Y₂SSe₂ (space group R-3m, rhombohedral) by rVV10 -> atomic volume 28 Å³/atom
barium zinc tin arsenide Ba₂Zn₂SnAs (space group P-6m2, hexagonal) by DFT (r2SCAN) -> density 5.633 g/cc, mean nearest-neighbour distance 2.945 Å, unit cell dimension a 4.549 Å, length of lattice vector c 9.856 Å, ⟨d⟩ from the Zn site to its 3 NNs 2.626 Å
intermetallic ZrAuAg₂ (space group I-4m2, tetragonal) by PET-OMAD-S (machine-learned potential) -> atomic volume 18 Å³/atom
D019 WCo₃ (space group P6₃/mmc, hexagonal), under uniaxial strain of -2% in the [0001] direction by WC -> magnetic moment 0.2 μ_B/atom